Within HSE06, cubic Ag₃NbTe₄ (P4̄3m, no. 215) is found to have a calculated energy band gap of 1.64 eV.

Within PBE, tetragonal Hg₅In₂Te₈ (I4̄m2, no. 119) is found to have a calculated energy band gap of 0.00 eV. As measured, Hg5In2Te8 (F-43m) has a band gap of 0.7 eV (298 K).

Zn4SiTe6 (P21) was studied in HSE06, where its calculated energy band gap equals 1.77 eV.

Ca3Si4 (Imma) was studied in r2SCAN, where its calculated energy band gap equals 0.00 eV. Experimentally, Ca3Si4 (P63/m) has a band gap of 0.63 eV (indirect; film composition close to Ca3Si4).

monoclinic NaLaS₂ (Cm, no. 8) was studied in r2SCAN, where its calculated energy band gap equals 2.42 eV.

Within r2SCAN, L10 PtZn (P4/mmm) is found to have a calculated energy band gap of 0.00 eV.

tetragonal Tl₃IBr₂ (P4/mmm, no. 123) was studied in HSE06 with spin-orbit coupling, where its calculated energy band gap equals 1.51 eV.

trigonal Bi₂CdO₆ (P3̄1m, no. 162) was studied in HSE06, where its calculated energy band gap equals 1.36 eV.

tetragonal AgPb₄O₄Cl (P4/n, no. 85) was studied in HSE06, where its calculated energy band gap equals 3.02 eV.

trigonal ScCoNi (P3m1, no. 156) was studied in r2SCAN, where its calculated energy band gap equals 0.00 eV.

In(OH)3 (R-3) was studied in DD-r2SCANH with spin-orbit coupling, where its calculated energy band gap equals 6.48 eV. Experiment gives In(OH)3 (Im-3) a band gap of 5.17 eV.

Within r2SCAN, rhombohedral LiSbF₆ (R3̄, no. 148) is found to have a calculated energy band gap of 6.26 eV.

Within HSE06, monoclinic UO₂(SeO₃) (P2₁/m, no. 11) is found to have a calculated energy band gap of 4.13 eV.

orthorhombic NaCaVO₄ (Cmcm, no. 63) was studied in GW (G0W0@r2SCAN), where its calculated energy band gap equals 6.45 eV.

Within HSE06, inverse perovskite LiSrH3 (Pm-3m) is found to have a calculated energy band gap of 2.78 eV.

Within r2SCAN, orthorhombic BaAlO(BO₃) (Pccn, no. 56) is found to have a calculated energy band gap of 5.34 eV.

Within HSE06, monoclinic Na₂ZrS₃ (C2/m, no. 12) is found to have a calculated energy band gap of 2.68 eV.

Within HSE06, cubic LaOF (F4̄3m, no. 216) is found to have a calculated energy band gap of 6.73 eV.

Within r2SCAN, Rb3K5Nb8N16 (P-1) is found to have a calculated energy band gap of 2.47 eV.

Within HSE06, Al2TeSe (P21/m) is found to have a calculated energy band gap of 1.90 eV.

tetragonal Ba₂InO₃Cl (P4/nmm, no. 129) was studied in r2SCAN+rVV10, where its calculated energy band gap equals 2.69 eV.

Within DD-RSH-CAM with spin-orbit coupling, orthorhombic Tl₂BeCl₄ (Pnma, no. 62) is found to have a calculated energy band gap of 5.86 eV.

Within r2SCAN, rhombohedral EuThN₂ (R3̄m, no. 166) is found to have a calculated energy band gap of 0.00 eV.

tetragonal Pr₂FeAl₄Si₂ (I4/mmm, no. 139) was studied in r2SCAN (remark: 4f levels left out), where its calculated energy band gap equals 0.00 eV.